Simulation summary

We ran DFT (PBEsol) on a (001)-cut slab of Al2CuMg (about 7 Å thick) and found that its lattice constant a is 3.959 Å, its lattice constant b is 9.224 Å, its mean distance to the nearest neighbour is 2.483 Å and its height between the outermost atoms is 6.104 Å.
We ran r2SCAN meta-GGA on AgAu3Pd2 (space group C2/m) and found that its lattice constant a is 4.972 Å, its lattice constant b is 8.637 Å, its lattice constant c is 4.917 Å, its density is 15.20 g/cm³, its mean distance to the nearest neighbour is 2.846 Å and its β of the conventional cell is 109.4 °.
When BiSb3Se3Te3 (space group Cm) is calculated with PBE+D3(BJ), the lattice constant a is 19.65 Å, the lattice constant b is 4.179 Å, the lattice constant c is 7.238 Å, the density is 6.724 g/cm³, the mean distance to the nearest neighbour is 2.887 Å and the β of the conventional cell is 97.09 °.
We ran DFT (PBEsol) on scandium-site tin (SnSc) (next to 4 As and 2 Se) in ZrSc2As2Se2 (space group Pmmm) (under +4.5% of biaxial strain in the (010) plane ({001} on the underlying tetragonal axes), 12.5% Sn) and found that its lattice constant a is 5.329 Å, its lattice constant b is 5.576 Å, its lattice constant c is 5.607 Å, its mean distance from the doped site to its 6 nearest neighbours is 2.827 Å and its change in volume per atom is 0.828 %.
We ran DFT (PBEsol) on gupeiite (triiron silicide) and found that its lattice constant a is 5.557 Å, its density is 7.573 g/cm³, its mean distance to the nearest neighbour is 2.406 Å and its shortest distance between two atoms is 2.406 Å. Experimentally, it has a = 5.608 Å (α1, DO3 type) and a density of 7.191 g/cm³ (single crystal, 293 K).
We ran rev-vdW-DF2 on WTaSe2Te2 (space group P3m1) (under +2% of biaxial strain in the (0001) plane) and found that its lattice constant a is 3.557 Å and its lattice constant c is 13.42 Å.
When MoWSi4 (space group C2/m) is calculated with DFT (PBEsol), the lattice constant a is 8.450 Å, the lattice constant b is 3.198 Å, the lattice constant c is 6.396 Å, the density is 8.139 g/cm³, the mean distance to the nearest neighbour is 2.591 Å and the β of the conventional cell is 112.2 °.
We ran r2SCAN meta-GGA on hafnium-site lanthanum (LaHf) in a sheet of TiHfSe4 (1 in 6) and found that its lattice constant a is 3.712 Å, its lattice constant b is 6.444 Å, its height between the outermost atoms is 3.336 Å, its mean distance from the doped site to its 6 nearest neighbours is 2.930 Å and its change in area per atom is 2.166 %.